DFT results

| Compound | Case | Theory | Remark | Result |
|---|---|---|---|---|
| rupture of the silicon–carbon bond of the low-k organosilicate model compound SiF₃-CH₃ by the NH₂O⁻ anion in an aqueous medium | explicit solvation by 3 further H2O, 1 mol dm⁻³ etchant, by an associative mechanism | ωB97M-V/C-PCM//B3LYP-D4 | this method missed its lab check | Gibbs free energy of association of the separated reactants into the reactant complex at 25 °C 36.7 kJ/mol; Gibbs free energy of the first transition state (Si-O bond formation and H transfer) relative to the separated reactants at 25 °C 39.5 kJ/mol; ΔG(INT1, adduct) at 25 °C relative to separated reactants -68.1 kJ/mol; free energy of the Si–O bond-forming/H-transfer transition state TS2 at 25 °C relative to the reactants at infinite separation 71.5 kJ/mol; Gibbs free energy of the second intermediate (adduct) relative to the separated reactants at 25 °C -26.9 kJ/mol; Gibbs energy of the third transition state relative to the separated reactants (Si-C breaks and H transfer, 25 °C) 47.8 kJ/mol |
| In-N bond-breaking step in wet etching of InN (modeled by the InCl₂(H₂O)-NH₂ cluster) by liquid water | hydrolysis in pure water, 3 additional explicit water molecules | r2SCAN-D4/SMD//B3LYP-D4 | this method missed its lab check; includes the metal's uptake of water; the metal may hold too few waters | Gibbs free energy of association of the separated reactants into the reactant complex at 25 °C -19.1 kJ/mol; Gibbs free energy of activation for In–N bond cleavage at 25 °C relative to the separated reactants 35.2 kJ/mol; relative Gibbs energy of the post-reaction complex (25 °C, separated reactants as zero) -1.1 kJ/mol |
| phosphorus–oxygen bond rupture in a cluster model of P2O5–SiO2 glass, PO(OH)₂-OPO(OH)₂, on reaction with the HF₂⁻ anion in aqueous media | explicit solvation by 3 further H2O, 1 mol dm⁻³ etchant, by an associative mechanism | LC-ωPBE-D3(BJ)/SMD//B3LYP-D4 | this method missed its lab check | Gibbs free energy of association of the separated reactants into the reactant complex at 25 °C -50.0 kJ/mol; Gibbs free energy of the first transition state (P-F bond formation and H transfer) relative to the separated reactants at 25 °C 39.5 kJ/mol; ΔG(INT1, adduct) at 25 °C relative to separated reactants 19.7 kJ/mol; Gibbs free energy of the second intermediate (adduct) relative to the separated reactants at 25 °C -7.3 kJ/mol; ΔG‡(TS3) relative to separated reactants (P–O scission + 3 H transfers, 25 °C) 6.3 kJ/mol; relative Gibbs energy of the post-reaction complex (25 °C, separated reactants as zero) -73.4 kJ/mol |
| H₃PO₄-assisted water attack on Si(SiH₃)₃–F (molecular model of halogen-etched silicon) with Si–F bond rupture in aqueous solution | reactants plus 3 explicit H2O, etchant conc. 1 M, direct non-adduct route | ωB97M-V/C-PCM//B3LYP-D4 | this method missed its lab check | Gibbs free energy of association of the separated reactants into the reactant complex at 25 °C 19.4 kJ/mol; G_rel of the TS (Si–O formation + Si–F scission + 4 H transfers, 25 °C, zero at isolated reactants) 83.2 kJ/mol; relative Gibbs energy of the post-reaction complex (25 °C, separated reactants as zero) 31.5 kJ/mol |